Task: estimate the PBEsol result for the $\mathrm{Ag_{Cu}}$ defect in Ba$_2$CuO$_4$ [No. 139] (1 out of 5).
Answer: electronic density of states near the Fermi level (within about 0.4 eV) 0.622 states/eV per atom